formula	space group	case	theory	remark	result
PbCdLi₂	#225	Hg on the Cd site, 1 out of 8	DFT-PBE	doubtful	DOS within ~0.4 eV of EF 0.302 states/eV per atom
NbTaHfC₃	#164	Zr on the Hf site, 1 out of 6	DFT (LDA)	-	DOS within ~0.4 eV of EF 0.281 states/eV per atom
Re3MoO12	P4/mmm	neutral O vacancy (site 4 of 4), 32-atom cell	r2SCAN+rVV10	-	DOS within ~0.4 eV of EF 0.256 states/eV per atom
ZrTe₂	#164	neutral Te interstitial, 27-atom supercell	PBE+D3(BJ)	-	DOS within ~0.4 eV of EF 0.474 states/eV per atom
Ga₃Pd₂La	#191	neutral Ga vacancy, 36-atom supercell	DFT-PBEsol	-	DOS within ~0.4 eV of EF 0.454 states/eV per atom
Ti2W2AlC3	P3m1	Ge substituting for Al (next to 6 Al and 6 Ti), 25% Ge	DFT-PBE	-	DOS within ~0.4 eV of EF 0.327 states/eV per atom
L12 Cu₃Al	-	-	DFT-PBE	-	DOS within ~0.4 eV of EF 0.304 states/eV per atom; intraband plasma frequency ωp (isotropic average) 8.794 eV; direction-averaged resistivity scaling figure of merit (ρ0λ) 7.115 10⁻¹⁶ Ω m²; mixing enthalpy (reference states: Cu and Al, both in space group Fm3̄m) -179.9 meV per atom
Pd₅La	#191	neutral La vacancy, 36-atom supercell	DFT-PBEsol	-	DOS within ~0.4 eV of EF 0.814 states/eV per atom
Ag₃Sb	#25	Zn on the Ag site (site 2 of 3), doped with 4.17% zinc and biaxially strained by -0.5% in the (001) plane	PBE+D4	-	DOS within ~0.4 eV of EF 0.275 states/eV per atom
Cu₂Sc	#139	Ag on the Cu site, 1 out of 18	revPBE	-	DOS within ~0.4 eV of EF 0.398 states/eV per atom
HfPtS2Te2	Pm	-	rev-vdW-DF2	-	DOS within ~0.4 eV of EF 0.238 states/eV per atom
MoWSi₄	#67	-	DFT-PBEsol	-	DOS within ~0.4 eV of EF 0.120 states/eV per atom; G_Hill 195.3 GPa; Hill-averaged Young's modulus 455.1 GPa; VRH Poisson's ratio 0.165; vL (polycrystal) 7.735 km s⁻¹; transverse wave speed cT in a polycrystalline solid 4.898 km s⁻¹
SnHfS₂Te₂	#156	Bi on the Sn site, -0.5% (0001) epitaxial strain, dopant fraction 1/4	r2SCAN+rVV10	-	DOS within ~0.4 eV of EF 0.239 states/eV per atom
Cu₂SrSb₂	#67	-	vdW-DF-C09	-	DOS within ~0.4 eV of EF 0.277 states/eV per atom
NbTiSrBaO₆	#216	-	DFT-PBEsol	-	DOS within ~0.4 eV of EF 0.204 states/eV per atom; enthalpy of mixing ΔH_mix from the I4/m end members Sr₂TiNbO₆ and Ba₂TiNbO₆ 5.994 meV per atom
Al₆Zr₁₀O	#162	-	DFT-r2SCAN	-	DOS within ~0.4 eV of EF 0.805 states/eV per atom
TiThB₄	#65	-	r2SCAN+SOC	-	DOS within ~0.4 eV of EF 0.298 states/eV per atom
Sb	C2/m	Ge substituting for Sb, under +0.75% of biaxial strain in the (11-20) plane, 3.12% Ge	DFT-PBE	doubtful	DOS within ~0.4 eV of EF 0.250 states/eV per atom
NbTi₃	#225	-	DFT-PBE	-	DOS within ~0.4 eV of EF 1.865 states/eV per atom; DOS spin polarization near EF 7.43 %; maximum site-projected spin moment 0.639 Bohr magnetons
Ga₂Y	#191	Sn on the Ga site, Sn doping level: 6.25%	optB86b-vdW	-	DOS within ~0.4 eV of EF 0.422 states/eV per atom
B2 RuAl	-	-	DFT-PBE	-	DOS within ~0.4 eV of EF 0.759 states/eV per atom
MoWP₃As	#8	-	DFT-PBE	-	DOS within ~0.4 eV of EF 0.363 states/eV per atom
WHf₄C₅	#166	neutral Hf vacancy (site 1 of 2), 30-atom supercell	DFT-PBEsol	-	DOS within ~0.4 eV of EF 0.281 states/eV per atom
NiCo₃Si₈	#221	Cu on the Ni site, 1 out of 4	DFT-r2SCAN	doubtful	DOS within ~0.4 eV of EF 0.250 states/eV per atom
TiWZr₃C₅	#160	-	rev-vdW-DF2	-	DOS within ~0.4 eV of EF 0.249 states/eV per atom
1T-PtSe2	P-3m1	neutral Pt vacancy, under -1.5% of biaxial strain in the (0001) plane, 27-atom cell	DFT (LDA)	-	DOS within ~0.4 eV of EF 0.376 states/eV per atom
IrSeTe	#146	-	vdW-DF-C09	-	DOS within ~0.4 eV of EF 0.653 states/eV per atom
ReMoTa₂S₈	#8	-	vdW-DF	doubtful	DOS within ~0.4 eV of EF 0.245 states/eV per atom
Nb₂TaN₃	#187	neutral Ta vacancy, 24-atom supercell	DFT-r2SCAN	-	DOS within ~0.4 eV of EF 0.242 states/eV per atom
TiHfGeSi₃	#5	-	LAK	-	DOS within ~0.4 eV of EF 0.307 states/eV per atom
Al₉Nb₃Ti₄	#123	neutral Al vacancy (next to 8 Al and 4 Ti), 32-atom supercell	MS2	doubtful: the average over energy may be far from the value at the Fermi level itself, and can even change the other way	DOS within ~0.4 eV of EF 0.617 states/eV per atom
fluorite-type CuAl₂	-	-	DFT (LDA)	-	DOS within ~0.4 eV of EF 0.275 states/eV per atom